Computed values

We ran harmonic transition-state theory on rev-vdW-DF2 on the reaction MoCp(CO)2* → MoCp(CO)* + CO* on Mo(321) (remark: this method missed its lab check on barriers; the saddle has no imaginary mode on a rigid slab) and found that its log10 k_fwd (s⁻¹) at 200 °C is 10.2, its log10 k_fwd (s⁻¹) at 300 °C is 10.7, its log10 k_fwd (s⁻¹) at 400 °C is 11.0 and its log10 of the reverse rate constant in s⁻¹ at 300 °C, per site at unit coverages is 7.1. We ran ωB97M-V/SMD//B3LYP-D4 with 12 explicit outer waters on CoCl₃(OH)²⁻ (aq) (tetrahedral, quartet) and found that its net IAO charge on the outer-sphere waters is -0.52 e. When a capacitor stack at 0 V (film: wurtzite GaN (0001), both electrodes: Ru (0001)) (8 cation planes thick, hcp Ru strained to fit the film, abrupt single-domain model) is calculated with PBEsol in Quantum ESPRESSO on r²SCAN+rVV10 geometries (remark: the same calculation in HSE06 missed its lab check; in GaN, electron barriers came out too high and hole barriers too low), the electron Schottky barrier height with polarization pointing away from the interface is 0.72 eV, the electron Schottky barrier height with polarization pointing toward the interface is 1.25 eV, the hole injection barrier at the electrode from which the polarization points away is 1.19 eV and the p-type Schottky barrier with polarisation pointing towards the interface is 0.66 eV. When a free-standing (-101) film of 8 cation layers cut from monoclinic (P21/c) HfO2 (2×1 cell, bare) is calculated with one-shot HSE06 on r²SCAN+rVV10 orbitals and geometries (remark: not checked against measurements; the k-mesh can miss a band edge), the EA (bulk band edge, mean of both faces) is 2.03 eV. When an In atom (with a share of the trapped electrons; neighbours O at 2.09, 2.23, 2.31 and 2.59 Å; nearest metal Zn at 2.50 Å; 4.33 Å from the defect) at interstitial H (charge -1; as a hydroxyl; nearest metals Ga at 2.5 Å, Zn at 2.6 Å, Ga at 2.6 Å, In at 2.8 Å and Ga at 3.0 Å) in amorphous InGaZnO4 (cooled at 270 K/ps) is calculated with LAK on r²SCAN geometries (remark: such values missed their lab check, which had only other elements; a learned potential made the glass; metals trap two of the electrons, and in HSE06 such forms are almost never as stable as charge +1; includes a lasting rearrangement of the glass), the ¹¹⁵In quadrupole coupling C_Q (eQV_zz/h) is -478 MHz and the quadrupolar asymmetry parameter ηQ is 0.18. We ran r2SCAN on C on S's site in 2H-WS2 (P63/mmc) (2H polytype, at the measured lattice, charge 0) (remark: such values missed their lab check, which had only other elements) and found that its initial-state W 4f core-level shift (CLS) in binding energy vs. pristine bulk, mean over 3 atoms 2.0 Å from the defect centre is -0.22 eV, its initial-state chemical shift of the sulfur 2p binding energy for one atom 2.6 Å from the centre of the defect, referenced to the perfect lattice is -0.04 eV, its initial-state S 2p core-level shift (CLS) in binding energy vs. pristine bulk, mean over 6 atoms 3.2 Å from the defect centre is -0.04 eV, its initial-state W 4f core-level shift (CLS) in binding energy vs. pristine bulk, mean over 3 atoms 3.8 Å from the defect centre is -0.05 eV and its initial-state S 2p core-level shift (CLS) in binding energy vs. pristine bulk, mean over 5 atoms 4.0 Å from the defect centre is -0.08 eV. We ran LDA on Lu-substituted Al₀.₆₇Sc₀.₃₃N in the zinc blende structure, with a Lu cation site fraction of 8.33% (fully relaxed, single Al₂₈Sc₁₆Lu₄N₄₈ SQS) (remark: not checked against measurements) and found that its unit-cell dimension a is 4.551 Å. When the reaction Ru(CO)3(tmm·H)* + H2 → Ru(CO)2(tmm·H)(H2)* + CO on O-Ru(CO)₃(tmm·H)* on amorphous TiO₂ (4.1 OH nm⁻²) formed by chemisorption of Ru(tmm)(CO)₃ at a surface O-H site (surface cell area 1.46 nm²) is calculated with HSE06-D3(BJ)//r²SCAN+rVV10 (remark: not checked against measurements; one patch of a glass that a learned potential made), the ΔE_rxn (separated reactants → adsorbed products) is 0.75 eV, the reaction energy from the separated reactants to the separated products is 0.97 eV and the desorption energy of the gaseous by-product is 0.22 eV.